| Formula | Case | Functional | Remark | Segregation energy from a substitutional site in bulk Rh (negative if bound) [eV] |
|---|---|---|---|---|
| Sn at the Σ7 (321)[-111] symmetric tilt grain boundary in fcc Rh | substituting for Rh 1.4 Å from the boundary plane, one solute atom per 0.81 nm² | r2SCAN meta-GGA | this method missed its lab check | -0.16 |